First-principles data

* the reaction CHNH* → CNH* + H* on Ni(111): rev-vdW-DF2 C-H distance in the transition state (breaking bond) 1.35 Å, magnitude of the transition state's imaginary frequency (rigid slab) 69 cm-1, net Bader charge on the adsorbate in the transition state -0.33 e, zero-point correction to the forward barrier -0.16 eV
* dissociation of adsorbed CH₃CH₂CH₂CH₂ into adsorbed CH₃CH₂CH₂CH and H on Rh(111): rev-vdW-DF2 C-H distance in the transition state (breaking bond) 1.58 Å, magnitude of the transition state's imaginary frequency (rigid slab) 752 cm-1, net Bader charge on the adsorbate in the transition state -0.09 e, zero-point correction to the forward barrier -0.10 eV
* CH₄* → CH₃* + H* on the Si-terminated tetragonal MoSi₂(112) surface: rev-vdW-DF2 C-H distance in the transition state (breaking bond) 1.43 Å, magnitude of the transition state's imaginary frequency (rigid slab) 1259 cm-1, net Bader charge on the adsorbate in the transition state -0.37 e, zero-point correction to the forward barrier -0.13 eV
* the reaction CH3N* → CH2N* + H* on Al-terminated Al3Ti(110): rev-vdW-DF2 C-H distance in the transition state (breaking bond) 1.67 Å, magnitude of the transition state's imaginary frequency (rigid slab) 863 cm-1, net Bader charge on the adsorbate in the transition state -2.03 e, zero-point correction to the forward barrier -0.15 eV
* dissociation of adsorbed CH₃CH₂CH₂C into adsorbed CH₂CH₂CH₂C and H on Ir(111): rev-vdW-DF2 C-H distance in the transition state (breaking bond) 1.53 Å, magnitude of the transition state's imaginary frequency (rigid slab) 817 cm-1, net Bader charge on the adsorbate in the transition state -0.17 e, zero-point correction to the forward barrier -0.14 eV
* the reaction (EtCp)* + O* → cyclo[C(CH2CH3)CCHCHCH]* + OH* on Ru(10-15): rev-vdW-DF2 C-H distance in the transition state (breaking bond) 1.53 Å, H-O distance in the transition state (forming bond) 1.17 Å, magnitude of the transition state's imaginary frequency (rigid slab) 1136 cm-1, net Bader charge on the adsorbate in the transition state -1.17 e, zero-point correction to the forward barrier -0.18 eV
* decomposition CH₃OH* → CH₂OH* + H* over Si-terminated PtSi(011), indexed with b < a < c: rev-vdW-DF2 C-H distance in the transition state (breaking bond) 2.39 Å, magnitude of the transition state's imaginary frequency (rigid slab) 107 cm-1, net Bader charge on the adsorbate in the transition state -0.27 e, zero-point correction to the forward barrier -0.20 eV
* the reaction N(CH3)3* → CH3N(CH2)CH3* + H* on Al/Sc-terminated Al3Sc(111): rev-vdW-DF2 C-H distance in the transition state (breaking bond) 1.65 Å, magnitude of the transition state's imaginary frequency (rigid slab) 1000 cm-1, net Bader charge on the adsorbate in the transition state -0.76 e, zero-point correction to the forward barrier -0.21 eV
* CHNH(ads) → CNH(ads) + H(ads) on Si-terminated RhSi(011) (MnP type, axes b < a < c): rev-vdW-DF2 C-H distance in the transition state (breaking bond) 1.72 Å, magnitude of the transition state's imaginary frequency (rigid slab) 710 cm-1, net Bader charge on the adsorbate in the transition state -0.70 e, zero-point correction to the forward barrier -0.16 eV
* the reaction Mo((CH3)3CN)2(N(CH3)2)2* + O* → Mo((CH3)3CN)2(CH3NCH2)(N(CH3)2)* + OH* on Mo(110) precovered with 4.6 O per nm², 1.75 nm² cell: rev-vdW-DF2 C-H distance in the transition state (breaking bond) 1.51 Å, H-O distance in the transition state (forming bond) 1.21 Å, magnitude of the transition state's imaginary frequency (rigid slab) 1342 cm-1, net Bader charge on the adsorbate in the transition state -2.34 e, zero-point correction to the forward barrier -0.16 eV
* the reaction CH3N(CH3)CH2C(CH3)(O)O* → CH3N(CH2)CH2C(CH3)(O)O* + H* on Cu(111): rev-vdW-DF2 C-H distance in the transition state (breaking bond) 1.83 Å, magnitude of the transition state's imaginary frequency (rigid slab) 338 cm-1, net Bader charge on the adsorbate in the transition state -0.96 e, zero-point correction to the forward barrier -0.21 eV
* the reaction (Cp)* → cyclo[CCHCHCHCH]* + H* on Si-terminated IrSi(011) (axes b < a < c): rev-vdW-DF2 C-H distance in the transition state (breaking bond) 1.54 Å, magnitude of the transition state's imaginary frequency (rigid slab) 775 cm-1, net Bader charge on the adsorbate in the transition state -0.50 e, zero-point correction to the forward barrier -0.14 eV
* loss of one H atom from adsorbed CH₃N(C)CH₂CH₂N(C)CH₃ to the Al/Co-terminated CoAl(110) surface, leaving CH₃N(C)CH₂CH₂N(C)CH₂* and H*: rev-vdW-DF2 C-H distance in the transition state (breaking bond) 1.46 Å, magnitude of the transition state's imaginary frequency (rigid slab) 965 cm-1, net Bader charge on the adsorbate in the transition state -1.60 e, zero-point correction to the forward barrier -0.16 eV
* CH₃CCH* dissociation into CH₃CC* + H* on ScSi(010) (Sc/Si termination, c < a < b setting): rev-vdW-DF2 C-H distance in the transition state (breaking bond) 1.68 Å, magnitude of the transition state's imaginary frequency (rigid slab) 827 cm-1, net Bader charge on the adsorbate in the transition state -2.17 e, zero-point correction to the forward barrier -0.19 eV
* reaction (Cp)* → cyclo[CCHCHCHCH]* + H* on Al-terminated θ-CuAl2(001): rev-vdW-DF2 (remark: a much lower path may exist) C-H distance in the transition state (breaking bond) 1.56 Å, magnitude of the transition state's imaginary frequency (rigid slab) 974 cm-1, net Bader charge on the adsorbate in the transition state -2.11 e, zero-point correction to the forward barrier -0.20 eV
* the reaction CHCC* → CCC* + H* on Ni/Si-terminated NiSi(111): rev-vdW-DF2 C-H distance in the transition state (breaking bond) 1.97 Å, magnitude of the transition state's imaginary frequency (rigid slab) 679 cm-1, net Bader charge on the adsorbate in the transition state -3.08 e, zero-point correction to the forward barrier -0.16 eV